Crystal; Space group; System; Theory; Remark; Result
wurtzite GaN; P63mc; Ti on Ga's site, charge 0, spin 1/2, about Cs symmetry, nucleus: Ga with 4 N at 1.94 to 1.96 Å, 3.23 Å from the atom with the most spin, mean of 2 alike; DD-PBE0 on HSE06 geometries; the sign means little, as η is near 1; ⁶⁹Ga quadrupolar coupling constant C_Q 2.87 MHz
ZnGaInO₄; No. 10; (N_{O}–N_{O}) defect complex, Ga and Zn ordered in rows, charge +3, spin 1/2, on the O site with 2 Ga and 2 Zn at a mean 1.99 Å and the O site with 1 Ga and 3 In at a mean 2.15 Å, about Cs symmetry, nucleus: Ga with 3 O at 1.80 to 1.83 Å and 1 N at 1.98 Å, 2.47 Å from the atom with the most spin; r²SCAN on HSE06 geometries; the sign means little, as η is near 1; ⁶⁹Ga quadrupolar coupling constant C_Q 40.4 MHz
β-Ga₂O₃; No. 12; P_{O} center, charge 0, spin 1/2, on the O site with 3 Ga at a mean 1.91 Å, about Cs symmetry, nucleus: Ga with 3 O at 1.83 to 1.84 Å and 1 P at 2.20 Å, 2.2 Å from the atom with the most spin; DD-PBE0 on HSE06 geometries; this charge is never the stable one; "⁶⁹Ga quadrupolar coupling constant C_Q 6.83 MHz; local spin population from Voronoi analysis 0.011 electrons"